DFT results

## AlBSb$_{2}$ (11-20) surface (R3m), 6.0 Å thick
WC results
density of states within about 0.2 eV of the Fermi energy: 0.225 states/eV per atom

## SrAl$_{4}$ (1 0 0) surface (I4/mmm), 8.9 Å thick
GGA-PBE results
remark: doubtful
density of states within about 0.2 eV of the Fermi energy: 0.418 states/eV per atom

## FeB-type zirconium monosilicide (0 1 0) surface, 3.8 Å thick
GGA-PBE results
density of states within about 0.2 eV of the Fermi energy: 0.598 states/eV per atom

## Ti$_{2}$SiGe (0 1 0) surface (C2/m), 7.3 Å thick
GGA-PBE results
density of states within about 0.2 eV of the Fermi energy: 0.832 states/eV per atom

## ZrWC$_{2}$ (11-20) surface (P-6m2), 6.1 Å thick
GGA-PBE results
remark: doubtful
density of states within about 0.2 eV of the Fermi energy: 0.385 states/eV per atom

## CoNiSi$_{2}$ (0 1 0) surface (Pmn2$_{1}$), 10.3 Å thick
WC results
density of states within about 0.2 eV of the Fermi energy: 0.703 states/eV per atom

## RhAl$_{3}$ (1 1 0) surface (P4/mmm), 10.1 Å thick
GGA-PBE results
density of states within about 0.2 eV of the Fermi energy: 0.606 states/eV per atom

## molybdenum phosphide (11-20) surface (P-6m2), 9.6 Å thick
GGA-PBE results
density of states within about 0.2 eV of the Fermi energy: 0.881 states/eV per atom

## L12 MnPt$_{3}$ (1 1 1) surface, 9.1 Å thick
LDA (VWN) results
density of states within about 0.2 eV of the Fermi energy: 1.048 states/eV per atom
degree of spin polarisation around E$_{F}$: 3.67 %
maximum spin magnetic moment on a single atom: 3.939 μB

## WIrO$_{4}$ (0 1 0) surface (Cmmm), 13.5 Å thick
GGA-PBE results
density of states within about 0.2 eV of the Fermi energy: 0.363 states/eV per atom

## fcc copper (1 1 0) surface, 5.0 Å thick
GGA-PBEsol results
density of states within about 0.2 eV of the Fermi energy: 0.354 states/eV per atom

## ThCo$_{2}$As$_{2}$ (1 0 0) surface (P4/nmm), 8.3 Å thick
DFT-LDA results
density of states within about 0.2 eV of the Fermi energy: 0.824 states/eV per atom
degree of spin polarisation around E$_{F}$: 3.02 %
maximum spin magnetic moment on a single atom: 0.266 μB

## WMoN$_{2}$ (10-10) surface (P-3m1), 7.3 Å thick
DFT-LDA results
density of states within about 0.2 eV of the Fermi energy: 0.400 states/eV per atom

## LuNi2B2C (I4/mmm), (100) surface, 6.9 Å film
GGA-PBE results
density of states within about 0.2 eV of the Fermi energy: 0.528 states/eV per atom

## Mn$_{2}$PAs (0 1 0) surface (Pmc2$_{1}$), 17.7 Å thick
GGA-PBEsol results
density of states within about 0.2 eV of the Fermi energy: 0.584 states/eV per atom
degree of spin polarisation around E$_{F}$: -19.30 %
maximum spin magnetic moment on a single atom: 2.687 μB

## ZrSnSe$_{4}$ (C2/m), two-dimensional (2D) nanosheet, layer count 2
vdW-DF-cx results
density of states within about 0.2 eV of the Fermi energy: 0.234 states/eV per atom

## AuAg6 (R-3)
GGA-PBE results
density of states within about 0.2 eV of the Fermi energy: 0.254 states/eV per atom

## lanthanum dicarbide, (001)-oriented film, approximately 13 Å thick, with B on the outermost C sites
PBE+D3(BJ) results
density of states within about 0.2 eV of the Fermi energy: 0.418 states/eV per atom

## AlCu, (100)-oriented film, approximately 11 Å thick, with Ti on the outermost Al sites
GGA-PBEsol results
density of states within about 0.2 eV of the Fermi energy: 0.528 states/eV per atom
degree of spin polarisation around E$_{F}$: -16.32 %
maximum spin magnetic moment on a single atom: 0.909 μB

## CuSn$_{4}$ (1 1 0) surface (Ccce), 5.5 Å thick
GGA-PBEsol results
remark: doubtful
density of states within about 0.2 eV of the Fermi energy: 0.420 states/eV per atom

## RuCuAl$_{4}$ (1 0 0) surface (I422), 6.0 Å thick
GGA-PBE results
density of states within about 0.2 eV of the Fermi energy: 0.665 states/eV per atom

## CoNiAl2 (P21), (001) surface, 4.6 Å film
r²SCAN results
density of states within about 0.2 eV of the Fermi energy: 0.758 states/eV per atom

## HfZrC$_{2}$ (1 1 0) surface (P4/mmm), 7.0 Å thick
GGA-PBE results
density of states within about 0.2 eV of the Fermi energy: 0.197 states/eV per atom

## TaNb2C3 (Immm), (001) surface, 19.0 Å film
GGA-PBE results
density of states within about 0.2 eV of the Fermi energy: 0.420 states/eV per atom

## bcc molybdenum (1 1 0) surface, 8.9 Å thick
GGA-PBE results
density of states within about 0.2 eV of the Fermi energy: 0.970 states/eV per atom

## D0a NbNi$_{3}$ (1 0 0) surface, 8.5 Å thick
r²SCAN results
density of states within about 0.2 eV of the Fermi energy: 0.706 states/eV per atom

## NbWMo (P3m1), (11-20) surface, 6.7 Å film
GGA-PBEsol results
density of states within about 0.2 eV of the Fermi energy: 0.981 states/eV per atom

## TiTaCN (R3m), (11-20) surface, 9.2 Å film
DFT-LDA results
density of states within about 0.2 eV of the Fermi energy: 0.355 states/eV per atom

## RuIr5 (C2/m), (100) surface, 6.6 Å film
r²SCAN results
remark: doubtful
density of states within about 0.2 eV of the Fermi energy: 1.234 states/eV per atom

## NaSnS$_{2}$ (11-20) surface (R-3m), 5.8 Å thick
GGA-PBE results
density of states within about 0.2 eV of the Fermi energy: 0.323 states/eV per atom

## MnPd$_{2}$Li (1 1 0) surface (Fm-3m), 6.4 Å thick
GGA-PBEsol results
remark: doubtful
density of states within about 0.2 eV of the Fermi energy: 0.376 states/eV per atom

## TaMn$_{2}$Al (1 1 0) surface (Fm-3m), 8.4 Å thick
GGA-PBEsol results
density of states within about 0.2 eV of the Fermi energy: 0.932 states/eV per atom
degree of spin polarisation around E$_{F}$: -37.29 %
maximum spin magnetic moment on a single atom: 2.247 μB